Within LDA, CaGe3S4 (space group Pm) (-1.2% biaxial strain in the (010) plane) is found to have an average in-plane stress (tensile positive) of -1.073 GPa.
Se₄O₉ (space group R3̄) ((0001) plane strained biaxially by -3%) was studied in r2SCAN+D3(BJ), where its average in-plane stress (tensile positive) equals -4.632 GPa.
Within PBEsol, AgCu₈ (space group I4/mmm) ((001) plane strained biaxially by +2.4%) is found to have an average in-plane stress (tensile positive) of 1.918 GPa.
Within r2SCAN, hexagonal-diamond germanium (space group P6₃/mmc) ((0001) plane strained biaxially by +2.4%) is found to have an average in-plane stress (tensile positive) of 3.757 GPa.
Within SCAN+rVV10, WMo₂Se₂Te₄ (space group P3m1) ((0001) plane strained biaxially by +2%) is found to have an average in-plane stress (tensile positive) of 3.274 GPa.
Within r2SCAN, In₂GaTe₃ (space group P3̄m1) ((0001) plane strained biaxially by +1%) is found to have an average in-plane stress (tensile positive) of 0.570 GPa.
rubidium hexafluorobromate(V) (space group R3̄m) ((101̄0) plane strained biaxially by +3%) was studied in TM, where its average in-plane stress (tensile positive) equals 1.272 GPa.
Within PBEsol, O3-sodium cobalt oxide (space group R3̄m) ((0001) plane strained biaxially by +1%) (remark: doubtful) is found to have an average in-plane stress (tensile positive) of 3.744 GPa.
Within r2SCAN, Cu₃Sn (space group P6₃/mmc) ((0001) plane strained biaxially by -2%) is found to have an average in-plane stress (tensile positive) of -3.211 GPa.
Within HSE06, Ag3As11 (space group Cm) (+2% biaxial strain in the (001) plane, other dimensions held) (remark: doubtful: a label or description may not fit the structure that was computed) is found to have an average in-plane stress (tensile positive) of 1.597 GPa.
Within rev-vdW-DF2, ZnHgSeTe (space group P3m1) ((001) plane strained biaxially by +1.5%) is found to have an average in-plane stress (tensile positive) of 1.092 GPa.
Within r2SCAN, Co₄Rh (space group I4/m) ((001) plane strained biaxially by -1%) (remark: doubtful: two programs disagree under PBEsol) is found to have an average in-plane stress (tensile positive) of -2.346 GPa.
W2Mo2S7Se (space group P3m1) (-1.5% biaxial strain in the (0001) plane) was studied in SCAN+rVV10, where its average in-plane stress (tensile positive) equals -4.520 GPa.
Within r2SCAN, Ba₃Lu₄O₉ (space group R3) ((101̄0) plane strained biaxially by +2.4%) is found to have an average in-plane stress (tensile positive) of 5.180 GPa.
Within rVV10, Sb₂S₂Se (space group R3̄m) ((0001) plane strained biaxially by -1.5%) is found to have an average in-plane stress (tensile positive) of -1.471 GPa.
Within LDA, Pb₂SeTe (space group P4/nmm) ((001) plane strained biaxially by +2.4%) is found to have an average in-plane stress (tensile positive) of 3.136 GPa.
Within HSE06, rhombohedral barium bismuthate (+2.25% (112̄0) biaxial strain, out-of-plane dimension fixed) is found to have an average in-plane stress (tensile positive) of 5.249 GPa.
GeAs₂Te₄ (space group R3̄m) ((0001) plane strained biaxially by +2.4%) was studied in rVV10, where its average in-plane stress (tensile positive) equals 1.741 GPa.
Within r2SCAN, Zn₂OS (space group I4̄2d) (-3.6% (100) biaxial strain, out-of-plane dimension fixed) is found to have an average in-plane stress (tensile positive) of -9.720 GPa.
Within PBEsol, Ni₆Ge₂Si (space group P6̄2m) ((0001) plane strained biaxially by +2%) (remark: doubtful) is found to have an average in-plane stress (tensile positive) of 1.756 GPa.
Zn₃WN₄ (space group I4̄2m) (-3% (100) biaxial strain, out-of-plane dimension fixed) was studied in PBEsol, where its average in-plane stress (tensile positive) equals -12.21 GPa.
Y₃Rh₂Ag (space group P4/mmm) (+1.5% (001) biaxial strain, out-of-plane dimension fixed) was studied in HSE06, where its average in-plane stress (tensile positive) equals 2.961 GPa.
Within rVV10, tungsten(VI) oxide (space group P4̄2₁m) ((100) plane strained biaxially by -2.25%) is found to have an average in-plane stress (tensile positive) of -1.921 GPa.
Within vdW-DF, Ba₂Te₂SeS (space group P1) ((001) plane strained biaxially by -2.4%) is found to have an average in-plane stress (tensile positive) of -1.350 GPa.
Within PBEsol, thortveitite (scandium disilicate) (space group C2/m) ((100) plane strained biaxially by +3%) is found to have an average in-plane stress (tensile positive) of 7.155 GPa.
boron nitride (space group Fmm2) ((010) plane strained biaxially by +2%) was studied in r2SCAN+rVV10, where its average in-plane stress (tensile positive) equals 20.48 GPa.